DFT results

Mg2CoRuGe2 (space group Ibam) was studied in DFT-r2SCAN, where its nearest neighbours (Co–Ge) equals 2.39 Å, its nearest neighbours (Ru–Ge) equals 2.46 Å and its nearest neighbours (Mg–Co) equals 2.76 Å.
Within DFT-r2SCAN, Sr4Cu2WMoO12 (space group P4/m) is found to have a nearest neighbours (Mo–O) of 1.91 Å, a nearest neighbours (W–O) of 1.91 Å, a nearest neighbours (Cu–O) of 1.96 Å and a nearest neighbours (Sr–O) of 2.63 Å.
Within r2SCAN+rVV10, RaCaMgAs2 (space group Cmc21) is found to have a nearest neighbours (Mg–As) of 2.65 Å, a nearest neighbours (Ca–As) of 2.97 Å and a nearest neighbours (Ra–As) of 3.43 Å.
CrFeGe2 (space group P21) was studied in DFT-r2SCAN, where its nearest neighbours (Fe–Ge) equals 2.38 Å and its nearest neighbours (Cr–Ge) equals 2.45 Å.
Within r2SCAN+rVV10, InCr2V2Te8 (space group Imm2) is found to have a nearest neighbours (V–Te) of 2.67 Å, a nearest neighbours (Cr–Te) of 2.70 Å and a nearest neighbours (In–Te) of 2.74 Å.
Within r2SCAN+rVV10, C16H18Br2N2Zn (space group P21/m) is found to have a nearest neighbours (H–C) of 1.08 Å, a nearest neighbours (N–C) of 1.29 Å, a nearest neighbours (C–C) of 1.38 Å, a nearest neighbours (N–Zn) of 2.03 Å and a nearest neighbours (Zn–Br) of 2.33 Å.
Within DFT-r2SCAN, Y3Zn2In4 (space group C2/m) is found to have a nearest neighbours (Zn–In) of 2.65 Å, a nearest neighbours (Y–Zn) of 3.19 Å and a nearest neighbours (Y–In) of 3.22 Å.
Within r2SCAN+rVV10, Ba2PdP2 (space group C2/m) is found to have a nearest neighbours (P–P) of 2.25 Å, a nearest neighbours (Pd–P) of 2.42 Å and a nearest neighbours (Ba–P) of 3.23 Å.